Within RPBE//rev-vdW-DF2, the conversion of surface-bound O3 to surface-bound O2 and one O adatom on Ir(111) with acac preadsorbed at an areal density of 1.9 nm⁻² (1.61 nm² cell, acac: acetylacetonate) (remark: no saddle was found on the path) is found to have an energy of the highest point on the proposed path relative to the gas-phase reactant of -1.89 eV.
Within optB88-vdW//rev-vdW-DF2, the reaction AlH3(N(CH3)3)* → AlH3* + N(CH3)3* on Al/Ir-terminated IrAl(110) precovered with 15.6 Ir per nm² (slab cell with a surface area of 1.02 nm²) (remark: the same calculation in rev-vdW-DF2 missed its lab check on clean surfaces' barriers; no saddle, and the path may rise further) is found to have an energy of the highest point on the proposed path relative to the gas-phase reactant of -2.00 eV.
Within RPBE//rev-vdW-DF2, the reaction Ru(acac)3* → Ru(acac)2* + acac* on Al-terminated RuAl(100) precovered with 1.9 CH3CH(CH2)CH3 per nm² (1.61 nm² cell, acac: acetylacetonate) (remark: a lower path may have been missed; any barrier to entering the layer is left out; no saddle, and the path may rise further) is found to have an energy of the highest point on the proposed path relative to the gas-phase reactant of 0.52 eV.
Within optB88-vdW//rev-vdW-DF2, the reaction Cu(P(CH3)3)(acac)* → Cu(P(CH3)3)* + acac* on Al-terminated θ-CuAl2(001) precovered with 2.7 CH3CH(CH2)CH3 per nm² (1.83 nm² cell, acac: acetylacetonate) (remark: the same calculation in rev-vdW-DF2 missed its lab check on clean surfaces' barriers; the layer rearranges into a higher form than its reference, and a lower one may exist; the search may have missed a lower arrangement of the layer; no saddle, as the path falls straight to the products) is found to have an energy of the highest point on the proposed path relative to the gas-phase reactant of -4.05 eV.